First-principles data

Crystal  Symmetry  System  Method  Remark  Result
the gas-phase ligand exchange RuOF4 + Al(C2H5)3 → RuO(C2H5)F3 + Al(C2H5)2F  -  -  ωB97M-V//ωB97X-D3(BJ) (ωB97X-V for some structures)  not checked against measurements  singlet TS enthalpy relative to isolated reactants (T = 298 K) -35.6 kJ mol⁻¹
2H-molybdenum(IV) sulfide  #194  complex of substitutional carbon on the sulfur site and substitutional carbon on the sulfur site, 2H polytype, at the measured lattice, charge 0, D3h symmetry, local vibrational mode: the 4th highest of 5, shared by the defect's C and C  r2SCAN  -  ¹²C→¹³C isotope shift of the harmonic frequency with both defect C atoms substituted -15.1 1/cm
monoclinic hafnium dioxide  -  complex of substitutional silicon on the hafnium site and substitutional carbon on the oxygen site, 3-fold Hf-coordinated O site, mean distance 2.08 Å, total magnetic moment 1 μB for q = +3 and 0 μB for q = +2  HSE06  it has rearranged away from the named sites  (3+/2+) thermodynamic transition level above the valence band edge 2.67 eV; (3+/2+) thermodynamic transition level below the conduction band edge 3.05 eV
Ca-Zr co-doped wurtzite AlN with 16.7% Ca and 16.7% Zr on the cation sites  -  (0001) film, -1% biaxial strain, Al32Ca8Zr8N48 SQS cell, homogeneous polarization switching via the h-BN-like structure  r²SCAN+rVV10  not checked against measurements  ferroelectric switching barrier 364.0 meV per formula unit; energy difference between the reversed and initial states at fixed dopant positions -16.7 meV per formula unit; P_s along c (ΔP/2) 116.9 μC cm⁻²